Computed values

- Co₂(CN₂)N (P-4m2, No. 115): r2SCAN G 24 GPa, Young's modulus (Y) 66 GPa
- AgGaS₂ (R-3m, No. 166): r2SCAN G 25 GPa, Young's modulus (Y) 68 GPa [expt.: AgGaS2 (I-42d): shear modulus = 19 GPa, Young's modulus = 52 GPa]
- Co₂Pd₄P (P4/mmm, No. 123): r2SCAN G 68 GPa, Young's modulus (Y) 182 GPa
- CsCuFe₂Se₃S (Imm2, No. 44): r2SCAN G 22 GPa, Young's modulus (Y) 58 GPa
- RhHgCd (Pmmm, No. 47): r²SCAN+rVV10 G 46 GPa, Young's modulus (Y) 122 GPa
- Ni₂Pd₉CdTe₂ (P4/mmm, No. 123): r2SCAN G 44 GPa, Young's modulus (Y) 119 GPa
- PaMn₃Ni₂ (Amm2, No. 38): r2SCAN G 54 GPa, Young's modulus (Y) 141 GPa
- PtB (P6₃/mmc, No. 194): PBEsol G 54 GPa, Young's modulus (Y) 151 GPa
- Au₃GaO₄ (Cmmm, No. 65): r2SCAN G 48 GPa, Young's modulus (Y) 131 GPa
- MgNiFeRuO6 (R3): r2SCAN G 87 GPa, Young's modulus (Y) 226 GPa
- LuFe2Ge2 (I4/mmm): r2SCAN G 55 GPa, Young's modulus (Y) 143 GPa
- CuMn₃F₈ (C2/m, No. 12): r²SCAN+U G 30 GPa, Young's modulus (Y) 77 GPa
- Y₄Mn₃Al₅ (P-6m2, No. 187): r2SCAN G 57 GPa, Young's modulus (Y) 135 GPa
- Ac₂O₂Se (P-3m1, No. 164): r²SCAN+rVV10 G 47 GPa, Young's modulus (Y) 120 GPa
- CsTi₃Bi₃ (Immm, No. 71): r2SCAN G 9 GPa, Young's modulus (Y) 23 GPa
- ZrPS4Cl (P-1): r²SCAN+rVV10 G 10 GPa, Young's modulus (Y) 26 GPa